First-principles data

polar orthorhombic (space group No. 29) ZrO2 co-substituted with Al (3.12% of cation sites) and Ga (3.12% of cation sites) plus compensating O-site vacancies (1.56% of O sites), stress-free, single Zr30AlGaO63 special quasirandom structure, collective polarization reversal through the Pbcm intermediate with oxygen crossing the cation planes / r²SCAN+rVV10 (remark: not checked against measurements) / energy barrier to polarisation reversal, ΔEb: 122.0 meV per formula unit / E_reversed − E_initial (dopants fixed in place): 10.5 meV per formula unit / Psp (half the switching charge along c): 72.5 μC/cm2
polar o-HfO2 co-doped on the cation sublattice with In (3.12%) and Ta (3.12%), stress-free, single Hf30InTaO64 special quasirandom structure, collective polarization reversal through the Pbcm intermediate with oxygen crossing the cation planes / r²SCAN (remark: not checked against measurements) / energy barrier to polarisation reversal, ΔEb: 179.4 meV per formula unit / E_reversed − E_initial (dopants fixed in place): -0.1 meV per formula unit / Psp (half the switching charge along c): 69.6 μC/cm2